In experiments on unstrained MgTe (wurtzite, P63mc), the density is 3.85 g/cm³. r²SCAN gives magnesium telluride (F-43m) (+2% uniaxial deformation along [001]) a calculated density of 3.718 g/cm^3, a mean nearest-neighbour (NN) spacing of 2.804 Å, a shortest Mg–neighbor distance in the first coordination shell of 2.804 Å, a longest Mg bond length in the first coordination shell of 2.804 Å and an average transverse strain of -0.782 %.
PBEsol predicts that LaO2ScTe (I4mm) has a calculated density of 6.114 g/cm^3, a mean nearest-neighbour (NN) spacing of 2.415 Å, a length of lattice vector a of 3.879 Å, a c of 12.40 Å and a ⟨dNN⟩ (Sc site, 4-fold coordination) of 2.108 Å.
r²SCAN predicts that LaHgPO (P4/nmm) has a calculated density of 8.028 g/cm^3, a mean nearest-neighbour (NN) spacing of 2.565 Å, a length of lattice vector a of 4.203 Å, a c of 9.050 Å and a ⟨dNN⟩ (P site, 4-fold coordination) of 2.724 Å.
HSE06 predicts that Ba2CdF2Te2 (P-4m2) has a calculated density of 5.635 g/cm^3, a mean nearest-neighbour (NN) spacing of 2.751 Å, a length of lattice vector a of 4.488 Å, a c of 9.953 Å and a ⟨dNN⟩ (Cd site, 4-fold coordination) of 2.858 Å.
PBEsol gives intermetallic TaZr3 (Pmm2) a calculated density of 9.012 g/cm^3, a mean nearest-neighbour (NN) spacing of 2.953 Å, a length of lattice vector a of 2.983 Å, a lattice parameter b of 5.074 Å, a c of 5.535 Å and a ⟨dNN⟩ (Ta site, 12-fold coordination) of 3.093 Å.
r²SCAN gives Be2Br5ClCs2 (Cm) a calculated density of 3.583 g/cm^3, a mean nearest-neighbour (NN) spacing of 2.450 Å, a length of lattice vector a of 11.87 Å, a lattice parameter b of 9.466 Å, a c of 5.935 Å and a cell angle beta (conventional cell) of 92.29 deg.
HSE06 predicts that Sc2Ga2InN5 (scandium gallium indium nitride) (Immm) has a calculated density of 6.340 g/cm^3, a mean nearest-neighbour (NN) spacing of 2.158 Å, a length of lattice vector a of 3.132 Å, a lattice parameter b of 4.469 Å, a c of 15.50 Å and an average distance between Sc and its 6 nearest neighbours of 2.216 Å.
r²SCAN gives PdAuO2 (palladium gold oxide) (P6_3/mmc) a calculated density of 9.703 g/cm^3, a mean nearest-neighbour (NN) spacing of 2.019 Å, a length of lattice vector a of 3.334 Å, a c of 11.93 Å and a ⟨dNN⟩ (Au site, 6-fold coordination) of 2.176 Å.